Calculated properties

Ba5Sc2NbO9Br2 (P4mm) by r2SCAN+rVV10 → shear modulus 45 GPa, Young's modulus 112 GPa
TcNi4Mg14LiO20 (P-1) by r2SCAN+U → bulk modulus 176 GPa